Q: What does r²SCAN+SOC give for the Al2GaCa2(010) surface (#12) (8.9 Å film)?
A: The vacuum work function is 3.51 eV.

Task: estimate the DFT-HSE06 result for In substituting for Sn (In_Sn) in SnZnIrSr (#160) (1 in 8).
Answer: near-Fermi-level density of states (DOS, window half-width ≈ 0.4 eV) 0.368 states/eV per atom

Q: What does HISS give for the (100) surface of In5P2AsSb2 (Imm2) (4.4 Å film)?
A: The theoretical direct gap E_g,dir is 2.230 eV.

Q: What does TASK give for Pt2Nb (#139)?
A: The near-Fermi-level density of states (DOS, window half-width ≈ 0.2 eV) is 0.398 states/eV per atom and the mean carrier speed at the Fermi energy is 5.549 10⁵ m/s.

Q: What does DFT-HSE06 give for neutral antisite In on the Ni sublattice (In_Ni) in In2AuNi3 (#187) (36-atom cell)?
A: The near-Fermi-level density of states (DOS, window half-width ≈ 0.4 eV) is 0.357 states/eV per atom.

Task: estimate the PET-MAD-S 1.6 (machine-learned potential) result for a neutral W vacancy (V_W) in B2 MoW (32-atom cell, Mo-rich).
Answer: E_f 2.59 eV

Task: estimate the DFT-HSE06 result for Se substituting for Br (Se_Br) in CaRbBrI2 (#11) (1 in 6) (remark: doubtful: the result may have an error that comes from the set-up or the analysis).
Answer: largest single-site spin moment (m_max) 0.694 μB

Task: estimate the optPBE-vdW result for Ta substituting for Nb (Ta_Nb) (6-fold site) in Nb3Si2 (#127) (1 in 18).
Answer: near-Fermi-level density of states (DOS, window half-width ≈ 0.4 eV) 0.595 states/eV per atom

Task: estimate the MACE-MPA-0 (machine-learned potential) result for Lu substituting for Y (Lu_Y) (6-fold site) in RuY3O7 (#20) (1 in 12) (remark: not the ground state).
Answer: ΔE_sub -0.13 eV

Task: estimate the HSE06+SOC result for the CrKS2(11-20) surface (#164) (3.6 Å film).
Answer: largest single-site spin moment (m_max) 3.115 μB and maximum magnitude of the site-projected orbital moment 0.044 μB

Q: What does DFT-HSE06 give for Sn substituting for W (Sn_W) (site 1 of 3) in W2N3 (#8) (1 in 12) (remark: doubtful: it includes the strain energy of another functional's geometry)?
A: The ΔE_sub is 8.18 eV.

Q: What does DFT-HSE06 give for the (110) surface of Mg4Au3Ga (P4/mmm) (4.6 Å film)?
A: The near-Fermi-level density of states (DOS, window half-width ≈ 0.2 eV) is 0.294 states/eV per atom.

Task: estimate the DFT-PBEsol result for the (100) surface of CaRhBi (Pnma) (7.3 Å film).
Answer: surface energy 0.83 J/m2

Task: estimate the DFT-HSE06 result for the Al2CuAg2(11-20) surface (#160) (8.6 Å film) (remark: doubtful: it includes the strain energy of another functional's geometry).
Answer: surface energy 0.99 J/m2

Q: What does DFT-r2SCAN give for Tl substituting for Cd (Tl_Cd) in In2CdO4 (#141) (1 in 4)?
A: The a-axis lattice constant is 6.540 Å, the unit cell dimension c is 9.243 Å, the average of the 4 shortest interatomic distances from the doping site is 2.260 Å and the relative variation of the volume per atom is 1.527 %.

Q: What does DFT-PBEsol give for Ge substituting for Al (Ge_Al) in AlRbC2O6 (#148) (1 in 4)?
A: The net spin magnetic moment per cell is 1 μB and the largest single-site spin moment (m_max) is 0.259 μB.

Task: estimate the DFT-r2SCAN result for Cu2Pd7 (#162).
Answer: near-Fermi-level density of states (DOS, window half-width ≈ 0.4 eV) 1.216 states/eV per atom

Q: What does BEEF-vdW give for the Ga3Rh2RuSc3(10-10) surface (#189) (6.3 Å film)?
A: The vacuum work function is 3.92 eV.

Task: estimate the MACE-MPA-0 (machine-learned potential) result for Au2Co3Ta2 (#166).
Answer: bulk modulus B 159 GPa

Q: What does DFT-r2SCAN give for a neutral P vacancy (V_P) (site 1 of 2) in Ga3NPAs (#156) (48-atom cell, from the pure elements) (remark: doubtful)?
A: The E_f is 3.24 eV.

Q: What does PBE0 give for Cd substituting for Mg (Cd_Mg) in CaTi2O4-type Al2MgO4 (1 in 6)?
A: The theoretical maximum bandgap in the neighbourhood of the Fermi energy is 7.065 eV and the theoretical E_gap (HOMO-LUMO) is 7.065 eV.

Q: What does DFT-PBEsol give for Nb substituting for Zr (site 2 of 2) in Hf2Zr3CrN6 (P-3m1) (1 in 9)?
A: The near-Fermi-level density of states (DOS, window half-width ≈ 0.4 eV) is 0.321 states/eV per atom, the spin polarization ratio near the Fermi energy is -11.24 %, the net spin magnetic moment per cell is 5.422 μB and the largest single-site spin moment (m_max) is 1.784 μB.

Q: What does WC give for Cu substituting for Co (Cu_Co) in CoSr2O2Cl2 (#139) (1 in 5)?
A: The near-Fermi-level density of states (DOS, window half-width ≈ 0.4 eV) is 0.368 states/eV per atom, the spin polarization ratio near the Fermi energy is -76.54 %, the net spin magnetic moment per cell is 10 μB and the largest single-site spin moment (m_max) is 2.202 μB.

Q: What does DFT-PBEsol give for Li substituting for Ga (site 3 of 3) in Y4ZnGa3 (Pmm2) (1 in 12)?
A: The ΔE_sub is 1.88 eV.